Simulation summary

| Formula | Symmetry | System | Functional | Remark | Result |
|---|---|---|---|---|---|
| rhombohedral AlLaO$_{3}$ | R$\bar{3}$c | Br on the O site, 1 in every 24 substituted | DFT (LDA) | doubtful: it includes the strain energy of another functional's geometry | energy of substitution 8.8 eV |
| Ti6Ir7Al16 | Fm-3m | As substituting for Al (13-fold site), 1 in 16 | hybrid DFT (HSE06) | - | energy of substitution 1.1 eV |
| Au3Cd5 | C2/c | - | r2SCAN+SOC | - | DOS within ~0.4 eV of E$_{F}$ 0.215 states/eV per atom |
| MgHg2Zn2Te5 | I-4m2 | Au substituting for Mg, 1 in 5 | hybrid DFT (HSE06) | - | computed maximum gap around the Fermi energy 1.012 eV; computed ε(lowest unoccupied) − ε(highest occupied) 0.000 eV |
| YNi2Zn4 | I4/mmm | - | DFT-PBEsol | - | elastic constant C$_{33}$ 259.0 GPa; elastic constant C$_{44}$ 46.42 GPa; Poisson's ratio (Voigt–Reuss–Hill average) 0.307; longitudinal wave velocity of the polycrystalline aggregate 4.982 km/s; transverse acoustic velocity v$_{T}$ in polycrystalline form 2.627 km/s; Debye temperature from elastic wave velocities 361.0 K |
| GaO | P41212 | (001) surface, 13.5 Å film | hybrid DFT (HSE06) | - | computed band gap E$_{g}$ 0.0 eV |
| SnPb$_{2}$SSe$_{2}$ | P$\bar{3}$m1 | - | DFT (r2SCAN) | - | computed maximum gap around the Fermi energy 0.275 eV; computed ε(lowest unoccupied) − ε(highest occupied) 0.275 eV |
| La$_{4}$SrBa$_{3}$N$_{4}$Se$_{4}$ | P1 | - | hybrid DFT (HSE06) | doubtful: it includes the strain energy of another functional's geometry | energy of mixing ΔE$_{mix}$ (reference states: BaLaNSe and SrLaNSe, both in space group Pca21) 5.778 meV per atom |
| Co4PdNi3 | C2/m | (010) surface, 6.3 Å film | PET-OMat-S (machine-learned potential) | - | surface energy σ 2.2 J/m^2 |
| Ga$_{2}$In$_{2}$Mg | P4/mbm | (100) face, 10.8 Å thin film | BEEF-vdW | doubtful: it includes the strain energy of another functional's geometry | surface energy σ 0.5 J/m^2 |
| SnZrO$_{4}$ | Pmma | - | hybrid DFT (HSE06) | - | ρ 6.113 g/cm^3; average nearest-neighbor distance 2.073 Å; lattice constant a 6.800 Å; b lattice parameter 3.218 Å; length of lattice vector c 13.60 Å; average distance from Sn to its 6 nearest neighbors 2.073 Å |
| In3GaAlAs3Sb2 | Cm | - | DFT-PBEsol | - | formation energy -0.2 eV/atom |
| Al$_{4}$TaHf | F$\bar{4}$3m | neutral Al-on-Hf antisite defect, 48 atoms per supercell | optPBE-vdW | - | DOS within ~0.4 eV of E$_{F}$ 0.446 states/eV per atom |
| Bi$_{4}$TeSe$_{3}$S$_{2}$ | Cm | - | HSE06+D3 | - | cell volume per atom 29 Å³/atom |
| Co5Cu2Al7 | P4/mmm | - | WC | doubtful: it includes the strain energy of another functional's geometry | formation energy -0.5 eV/atom |
| ZnCo$_{4}$ | I4/m | (110) face, 11.8 Å thin film | DFT-PBEsol | - | DOS within ~0.2 eV of E$_{F}$ 1.203 states/eV per atom; spin polarization P close to the Fermi level -71.32 %; maximum site-projected spin moment 1.855 μB |
| ZnCd$_{4}$S$_{4}$Te | I$\bar{4}$m2 | - | hybrid DFT (HSE06) | - | cell volume per atom 26 Å³/atom |
| Ag2HgGeS2Se2 | Fmm2 | (110) surface, 8.6 Å film | optPBE-vdW | doubtful: it includes the strain energy of another functional's geometry | surface energy σ 0.5 J/m^2 |
| Ga$_{4}$Mn$_{3}$ | R$\bar{3}$m | - | hybrid DFT (HSE06) | - | computed band gap E$_{g}$ 0.0 eV |
| zinc tetracyanoborate | - | 2D sheet | DFT (r2SCAN) | - | conduction band minimum below the vacuum level 4.4 eV |
| PdTlF$_{3}$ | Pm$\bar{3}$m | - | DFT-PBEsol | - | DOS within ~0.4 eV of E$_{F}$ 0.270 states/eV per atom |
| RuHfSi | Pnma | (100) face, 12.7 Å thin film | DFT (r2SCAN) | - | average nearest-neighbor distance 2.525 Å; extent of the slab's atomic coordinates along the surface normal 12.45 Å; shortest nearest-neighbor distance 2.374 Å |
| Ga$_{3}$In$_{2}$AsSb$_{4}$ | Cm | - | DFT (r2SCAN) | - | lattice constant a 7.609 Å; b lattice parameter 4.393 Å; length of lattice vector c 18.14 Å |
| LiNbO3-type TiMgO$_{3}$ | R3c | Te on the Mg site, 1 in every 8 substituted | DFT (r2SCAN) | - | energy of substitution 8.7 eV |